First-principles data

DFT-r2SCAN run on In5GaAs3Sb3 in Pmm2, +1.5% biaxial strain in the (100) plane, other dimensions held finished: E_strain = 5.075 meV atom⁻¹, average in-plane normal stress (+ tensile, − compressive) = 1.737 GPa
MACE-MPA-0 (machine-learned potential) run on pyrite-type PbO2 in #205, +1% (001) biaxial strain, out-of-plane dimension fixed finished: E_strain = 2.618 meV atom⁻¹, average in-plane normal stress (+ tensile, − compressive) = 3.026 GPa
DFT-r2SCAN run on Hg2Zn3Te5 in I-4m2, +3% biaxial strain in the (001) plane, other dimensions held finished: E_strain = 15.75 meV atom⁻¹, average in-plane normal stress (+ tensile, − compressive) = 2.570 GPa
EAM (force field) run on Co2Cu5Al in R-3m, +0.75% uniaxial strain along [0001] finished: E_strain = 0.390 meV atom⁻¹, longitudinal stress in uniaxial tension (+) or compression (−) = 1.348 GPa
CHGNet 0.3.0+D3(BJ) (machine-learned potential) run on AuYO2 in #194, (0001) plane strained biaxially by +0.5% finished: E_strain = 0.310 meV atom⁻¹, average in-plane normal stress (+ tensile, − compressive) = 0.603 GPa
PET-OMat-S (machine-learned potential) run on CsTiSe2 in C2/c, -1% biaxial strain in the (100) plane finished: E_strain = 0.734 meV atom⁻¹, average in-plane normal stress (+ tensile, − compressive) = -0.308 GPa
r2SCAN+rVV10 run on C5H4F2OS2 in #15, (100) plane strained biaxially by +1% finished: E_strain = 0.259 meV atom⁻¹, average in-plane normal stress (+ tensile, − compressive) = 0.256 GPa
PET-OMat-S (machine-learned potential) run on Sn2NiCuAg4 in #6, +1% uniaxial deformation along [100], cell otherwise fixed finished: E_strain = 0.472 meV atom⁻¹, longitudinal stress in uniaxial tension (+) or compression (−) = 0.822 GPa
DFT-HSE06 run on Y7Ni2TeSe in Imm2, -1% uniaxial strain along [001] finished: E_strain = 0.531 meV atom⁻¹, longitudinal stress in uniaxial tension (+) or compression (−) = -0.705 GPa
PET-MAD-S 1.6+D3(BJ) (machine-learned potential) run on Zr2Sn3SSe9 in #156, -1.5% strain applied along the [11-20] axis finished: E_strain = 1.836 meV atom⁻¹, longitudinal stress in uniaxial tension (+) or compression (−) = -1.555 GPa
DFT-r2SCAN run on Hg4CdSe5 in #82, (001) plane strained biaxially by -1.5% finished: E_strain = 1.606 meV atom⁻¹, average in-plane normal stress (+ tensile, − compressive) = -0.572 GPa
PET-OMAD-S+D3(BJ) (machine-learned potential) run on 2H-CuYO2 in #194, (10-10) plane strained biaxially by +2.4% finished: E_strain = 13.85 meV atom⁻¹, average in-plane normal stress (+ tensile, − compressive) = 5.993 GPa
r2SCAN+D3(BJ) run on TiZrHfSe6 in #149, (0001) plane strained biaxially by +1.5% finished: E_strain = 4.566 meV atom⁻¹, average in-plane normal stress (+ tensile, − compressive) = 2.070 GPa
DFT-PBEsol run on PbCaBa in #62, (100) plane strained biaxially by -0.5% finished: E_strain = 0.400 meV atom⁻¹, average in-plane normal stress (+ tensile, − compressive) = -0.280 GPa
PET-MAD-S 1.6 (machine-learned potential) run on BiNi9Sb2O3 in #164, shear strain of +1.2% between the [0001] and [1-100] directions finished: E_strain = 0.203 meV atom⁻¹, shear stress component = 0.361 GPa
PET-OMat-S (machine-learned potential) run on Ti3GaC in Pm-3m, +3% biaxial strain in the (001) plane finished: E_strain = 24.52 meV atom⁻¹, average in-plane normal stress (+ tensile, − compressive) = 8.616 GPa